Computed values

## free-standing (101) slab of polar orthorhombic (Pca21) HfO₂ with 6 cation layers, polar along c, F⁻ addition (positive face) paired with O-to-F exchange (negative face), 1 of each per cell, in-plane area 36 Å²
r2SCAN+rVV10 results
remark: not checked against measurements
average bond distance in metal layer 1 counting from the positively polarised surface: 2.049 Å
average bond distance in metal layer 2 counting from the positively polarised surface: 2.138 Å
average bond distance in metal layer 3 counting from the positively polarised surface: 2.131 Å
average bond distance in metal layer 4 counting from the positively polarised surface: 2.132 Å
average bond distance in metal layer 5 counting from the positively polarised surface: 2.129 Å
average bond distance in metal layer 6 counting from the positively polarised surface: 2.046 Å